First-principles data

TiZrN (space group Pmn21) by DFT-PBE → energy of formation -1.24 eV/atom
GeBi4Te7 (space group P-3m1) by rev-vdW-DF2 → volume 33.3 Å³/atom
Ni2Pd2GeSi3 (space group Pm), -3.6% equibiaxial strain in (010) by DFT (r2SCAN) → density of states within about 0.2 eV of the Fermi level 0.251 states/eV per atom
fcc copper by LDA (VWN) → density of states within about 0.2 eV of the Fermi level 0.297 states/eV per atom, mean Fermi velocity 10.97 10⁵ m/s